Computed values

Compound, Case, Functional, Remark, Result
ferroelectric Pca2_1 HfO2(111) film sandwiched between Ru(0001) electrodes under short-circuit conditions, "6 cation planes thick, hcp Ru strained to fit the film, abrupt single-domain model, polarization counted from cubic fluorite, with 1/2 O removed and 1/2 N added for each outermost cation at its top interface, at the top electrode", r2SCAN+rVV10, this method missed its lab check; includes any change in the interface's bonding, change in the electron barrier on polarization switching (pointing away from the electrode minus toward it) 0.10 eV; effective screening length 0.014 Å
ferroelectric Pca2_1 ZrO2(001) film sandwiched between W(110) electrodes under short-circuit conditions, "8 cation planes thick, bcc W strained to fit the film, abrupt single-domain model, polarization counted from cubic fluorite, with 1 O added for each outermost cation at its top interface, at the bottom electrode", PBEsol on r2SCAN+rVV10 geometries, the same calculation in r2SCAN+rVV10 missed its lab check; includes any change in the interface's bonding, change in the electron barrier on polarization switching (pointing away from the electrode minus toward it) -0.38 eV